According to r2SCAN, an O atom (bonded to 1 In and 3 Zn; 3.70 Å from the defect) at interstitial H (charge -1; as H on metal; nearest metals Zn at 1.7 Å, Zn at 1.8 Å, Zn at 2.9 Å, Zn at 2.9 Å and In at 3.1 Å) in amorphous In-Ga-Zn oxide (In:Ga:Zn = 5:1:6) (remark: such values missed their lab check; a learned potential made the glass; usually not the lowest form at this charge) has a quadrupole coupling C_Q of ¹⁷O of -4.80 MHz and a field-gradient asymmetry η of 0.52.
According to PBEsol on HSE06 geometries, the As_N–As_N center in wurtzite GaN (space group No. 186) (charge +1, spin 1/2, about Cs symmetry, nucleus: Ga with 3 N at 1.92 Å and 1 As at 2.34 Å, 2.34 Å from the atom with the most spin, mean of 2 alike) has a quadrupole coupling eQVzz/h of ⁶⁹Ga of 25.6 MHz and a net spin on the atom (in its Voronoi cell) of 0.065 electrons.
According to r2SCAN+rVV10, the band of the Si-O stretch of OH bonded to Si (mixed with the motion of the slab's own bonds; bend of OH bonded to Si; 2 modes per cell) at the reacting site before the step O-SiMe3* + MgCp2 → O-Mg(C5H5)* + Si(C5H5)Me3 (earlier: SiMe3(NMe2) binds at O-H and loses NMe2 as HNMe2) on OH-terminated α-cristobalite SiO₂(101) with 4.9 single Si-OH groups per nm² (cell area 1.6 nm²) (remark: not checked against measurements) has an infrared intensity (per cell, field normal to the surface) of 7.7 km/mol.
According to rev-vdW-DF2//r2SCAN+rVV10, the etch step (*Si)SiH2F + H(g) → *Si• + SiH3F(g) (H• breaking the last Si-Si back bond) on Si(111), with one H on each top Si atom (1.15 nm² cell) (remark: not checked against measurements) has an adsorption energy before reaction (negative if bound) of -0.04 eV, a reaction energy (from the separated reactants to the separated products) of -1.06 eV, a reaction energy (from the separated reactants to the adsorbed products, before desorption) of -1.29 eV and a desorption energy of the gaseous product of 0.23 eV.
According to PBEsol, the band of the antisymmetric Mo-F stretch of F bonded to Mo (one mode per cell) at the reacting site after the step MoF6 → MoF5* + F* on clean (0001) face of α-phase Al₂O₃ (cell area 1.4 nm²) (remark: such values missed their lab check in r2SCAN+rVV10; the product may have lower forms; less sure, as it couples to atoms that were held) has a harmonic wavenumber of 622 cm-1.
According to HSE06, the Ga_In–Vac_In center in bixbyite In₂O₃ (space group No. 206) (6-fold O-coordinated In site (mean distance 2.19 Å) and 6-fold O-coordinated In site (mean distance 2.19 Å), total magnetic moment 0 μB for q = -1 and 1 μB for q = -2, metastable configuration for q = -1) (remark: a lower electronic state was found; one charge is never the lowest (negative U); one vibration describes it poorly; the host also self-traps holes; from an extrapolated curve; such barriers missed their lab check, and real ones can be far lower) has a Marcus capture barrier (hole capture at charge -2) of 0.07 eV.
According to HSE06 on r2SCAN geometries, an O atom (bonded to 2 In and 2 Ga at 1.85 to 2.44 Å) in non-crystalline In-Ga oxide of metal composition In:Ga = 3:1 (pristine, quenched model 8) (remark: such values missed their lab check; a learned potential made the glass) has a quadrupole coupling C_Q of ¹⁷O of 2.89 MHz.
At the ωB97X-D3(BJ) level, the transition state of the gas-phase reaction Ru(C2H5)Cp(CO) + Si(NH2)(OSiH3)3 → RuH(NHSi(OSiH3)3)(C2H5)Cp(CO) (singlet path; second reactant: a molecular model of an amino group on oxide; surface modeled: silicon oxynitride) shows a H-N distance (breaking bond) of 1.58 Å, a H-N Mayer bond order (breaking bond) of 0.16, a Ru-H distance (forming bond) of 1.58 Å, a Ru-H Mayer bond order (forming bond) of 0.67, a Ru-N distance (forming bond) of 2.12 Å and a Ru-N Mayer bond order (forming bond) of 0.49.